nickel(II) metaphosphate [C2/c, No. 15]
functional: r2SCAN+U
highest phonon frequency ω_max: 1360 1/cm
highest LO phonon frequency at Γ: 1344 1/cm
centroid of the phonon DOS: 531 1/cm
equivalent Debye temperature for the first phonon frequency moment: 1018 K
largest gap in the phonon spectrum: 106 1/cm
E_ZPE: 98.7 meV per atom

Na4La3CeS8 [R-3m]
functional: r2SCAN+rVV10
highest phonon frequency ω_max: 300 1/cm
highest LO phonon frequency at Γ: 300 1/cm
centroid of the phonon DOS: 166 1/cm
equivalent Debye temperature for the first phonon frequency moment: 319 K
largest gap in the phonon spectrum: 0 1/cm
E_ZPE: 30.9 meV per atom

Cu₃FeS₄ [P4̄3m, No. 215]
functional: DFT-r2SCAN
highest phonon frequency ω_max: 364 1/cm
centroid of the phonon DOS: 208 1/cm
equivalent Debye temperature for the first phonon frequency moment: 400 K
largest gap in the phonon spectrum: 69 1/cm
E_ZPE: 38.8 meV per atom
specific heat capacity at constant volume cV (T = 298 K): 0.482 J/(g K)

LiGeNbO₅ [Pnma, No. 62]
functional: DFT-r2SCAN
highest phonon frequency ω_max: 980 1/cm
highest LO phonon frequency at Γ: 980 1/cm
centroid of the phonon DOS: 393 1/cm
equivalent Debye temperature for the first phonon frequency moment: 753 K
largest gap in the phonon spectrum: 143 1/cm
E_ZPE: 73.0 meV per atom

Na₂Ni(SeO₄)₂·2H₂O [P1̄, No. 2]
functional: r2SCAN+U
highest phonon frequency ω_max: 3480 1/cm
highest LO phonon frequency at Γ: 3480 1/cm
centroid of the phonon DOS: 657 1/cm
equivalent Debye temperature for the first phonon frequency moment: 1260 K
largest gap in the phonon spectrum: 1586 1/cm
E_ZPE: 122.1 meV per atom

CaSbF5 [P21/c]
functional: DFT-r2SCAN
highest phonon frequency ω_max: 555 1/cm
highest LO phonon frequency at Γ: 555 1/cm
centroid of the phonon DOS: 241 1/cm
equivalent Debye temperature for the first phonon frequency moment: 463 K
largest gap in the phonon spectrum: 6 1/cm
E_ZPE: 44.9 meV per atom

SrLa₃Mn₃CrO₁₂ [R3, No. 146]
functional: r2SCAN+U
highest phonon frequency ω_max: 728 1/cm
centroid of the phonon DOS: 317 1/cm
equivalent Debye temperature for the first phonon frequency moment: 608 K
largest gap in the phonon spectrum: 22 1/cm
E_ZPE: 58.9 meV per atom
specific heat capacity at constant volume cV (T = 298 K): 0.440 J/(g K)

ZnMnAsO₆ [P3̄1c, No. 163]
functional: r2SCAN+U
remark: may be too low, without LO-TO splitting
highest phonon frequency ω_max: 706 1/cm

neodymium sesquitelluride [Pnma, No. 62]
functional: r2SCAN+rVV10
remark: may be too low, without LO-TO splitting
highest phonon frequency ω_max: 166 1/cm

Rh2O3(II)-type indium sesquioxide
functional: DFT-r2SCAN
highest phonon frequency ω_max: 620 1/cm
centroid of the phonon DOS: 324 1/cm
equivalent Debye temperature for the first phonon frequency moment: 622 K
largest gap in the phonon spectrum: 0 1/cm
E_ZPE: 60.3 meV per atom
specific heat capacity at constant volume cV (T = 298 K): 0.358 J/(g K)

InAl₂P₃ [Cc, No. 9]
functional: DFT-r2SCAN
highest phonon frequency ω_max: 478 1/cm
highest LO phonon frequency at Γ: 478 1/cm
centroid of the phonon DOS: 274 1/cm
equivalent Debye temperature for the first phonon frequency moment: 525 K
largest gap in the phonon spectrum: 26 1/cm
E_ZPE: 50.9 meV per atom

Mg₂TeSe [R3m, No. 160]
functional: r2SCAN+rVV10
highest phonon frequency ω_max: 329 1/cm
highest LO phonon frequency at Γ: 329 1/cm
centroid of the phonon DOS: 175 1/cm
equivalent Debye temperature for the first phonon frequency moment: 335 K
largest gap in the phonon spectrum: 81 1/cm
E_ZPE: 32.5 meV per atom

AgBS₂ [R3c, No. 161]
functional: DFT-r2SCAN
highest phonon frequency ω_max: 970 1/cm
highest LO phonon frequency at Γ: 970 1/cm
centroid of the phonon DOS: 316 1/cm
equivalent Debye temperature for the first phonon frequency moment: 606 K
largest gap in the phonon spectrum: 356 1/cm
E_ZPE: 58.8 meV per atom

ThTa₂O₇ [C2/m, No. 12]
functional: DFT-r2SCAN
highest phonon frequency ω_max: 896 1/cm
highest LO phonon frequency at Γ: 828 1/cm
centroid of the phonon DOS: 363 1/cm
equivalent Debye temperature for the first phonon frequency moment: 697 K
largest gap in the phonon spectrum: 0 1/cm
E_ZPE: 67.6 meV per atom

Ba₂CaBi₂ [Cmc2₁, No. 36]
functional: r2SCAN+rVV10
highest phonon frequency ω_max: 203 1/cm
highest LO phonon frequency at Γ: 203 1/cm
centroid of the phonon DOS: 87 1/cm
equivalent Debye temperature for the first phonon frequency moment: 168 K
largest gap in the phonon spectrum: 38 1/cm
E_ZPE: 16.2 meV per atom

FrSbBrF₃ [P1̄, No. 2]
functional: DFT-r2SCAN
highest phonon frequency ω_max: 559 1/cm
highest LO phonon frequency at Γ: 559 1/cm
centroid of the phonon DOS: 175 1/cm
equivalent Debye temperature for the first phonon frequency moment: 335 K
largest gap in the phonon spectrum: 185 1/cm
E_ZPE: 32.5 meV per atom

K₃Cu₃P₂ [R3̄m, No. 166]
functional: DFT-r2SCAN
highest phonon frequency ω_max: 384 1/cm
highest LO phonon frequency at Γ: 384 1/cm
centroid of the phonon DOS: 154 1/cm
equivalent Debye temperature for the first phonon frequency moment: 296 K
largest gap in the phonon spectrum: 106 1/cm
E_ZPE: 28.7 meV per atom

Ca10V3O12(PO4)3F2 [P-6]
functional: DFT-r2SCAN
highest phonon frequency ω_max: 1120 1/cm
centroid of the phonon DOS: 400 1/cm
equivalent Debye temperature for the first phonon frequency moment: 768 K
largest gap in the phonon spectrum: 218 1/cm
E_ZPE: 74.4 meV per atom
specific heat capacity at constant volume cV (T = 298 K): 0.716 J/(g K)

BaLaAgSe3 [Cmcm]
functional: r2SCAN+rVV10
highest phonon frequency ω_max: 198 1/cm
highest LO phonon frequency at Γ: 198 1/cm

CaRhRuO₆ [P3̄1c, No. 163]
functional: DFT-r2SCAN
remark: may be too low, without LO-TO splitting
highest phonon frequency ω_max: 650 1/cm

MgZnMn₂O₆ [R3, No. 146]
functional: r2SCAN+U
highest phonon frequency ω_max: 722 1/cm
highest LO phonon frequency at Γ: 691 1/cm
centroid of the phonon DOS: 407 1/cm
equivalent Debye temperature for the first phonon frequency moment: 781 K
largest gap in the phonon spectrum: 43 1/cm
E_ZPE: 75.7 meV per atom

SrBiO₃ [R3, No. 146]
functional: DFT-r2SCAN
highest phonon frequency ω_max: 578 1/cm
highest LO phonon frequency at Γ: 578 1/cm
centroid of the phonon DOS: 261 1/cm
equivalent Debye temperature for the first phonon frequency moment: 501 K
largest gap in the phonon spectrum: 30 1/cm
E_ZPE: 48.5 meV per atom

KOH·4H₂O [P2₁/c, No. 14]
functional: r2SCAN+rVV10
highest phonon frequency ω_max: 3682 1/cm
highest LO phonon frequency at Γ: 3682 1/cm
centroid of the phonon DOS: 1135 1/cm
equivalent Debye temperature for the first phonon frequency moment: 2177 K
largest gap in the phonon spectrum: 1152 1/cm
E_ZPE: 211.1 meV per atom

SrLa₂O₄ [Fd3̄m, No. 227]
functional: DFT-r2SCAN
highest phonon frequency ω_max: 502 1/cm
highest LO phonon frequency at Γ: 502 1/cm
centroid of the phonon DOS: 240 1/cm
equivalent Debye temperature for the first phonon frequency moment: 460 K
largest gap in the phonon spectrum: 55 1/cm
E_ZPE: 44.6 meV per atom